DFT results

Ca$_{2.238}$Ba$_{0.762}$SnO [Pm$\bar{3}$m, no. 221], disordered solid solution; r2SCAN+rVV10; mean nearest-neighbour Ba–O distance 2.66 Å; mean nearest-neighbour Ca–O distance 2.44 Å